Computed values

Formula; System; Theory; Remark; Gain of s electrons in the atom's sphere (relative to the same atom without the defect)
amorphous In-Ga-Zn oxide (In:Ga:Zn = 5:1:6); "In atom (with a share of the trapped electrons; neighbours O at 2.08, 2.17, 2.23 and 2.39 Å; nearest metal In at 2.96 Å; 3.98 Å from the defect) at an O vacancy holding one H (charge -1; as H on metal; the missing O was bonded to 4 Zn; nearest metals Zn at 1.8 Å, Zn at 1.9 Å, Zn at 2.1 Å, Zn at 2.1 Å and Ga at 3.5 Å)"; r2SCAN meta-GGA; "a learned potential made the glass; it may ionize in a larger cell; metals trap two of the electrons, and in HSE06 such forms are almost never as stable as charge +1"; 0.17
amorphous In-Ga-Zn-O (In:Ga:Zn = 1:4:1); "Ga atom (with a share of the trapped electrons; neighbours O at 1.85, 1.87 and 1.96 Å; nearest metal Ga at 2.42 Å; 1.59 Å from the defect) at an O vacancy holding one H (charge -1; as H on metal; the missing O was bonded to 3 Ga; nearest metals Ga at 1.6 Å, Ga at 1.7 Å, Ga at 2.1 Å, Ga at 3.4 Å and Ga at 3.5 Å)"; r2SCAN meta-GGA; "a learned potential made the glass; metals trap two of the electrons, and in HSE06 such forms are almost never as stable as charge +1"; 0.09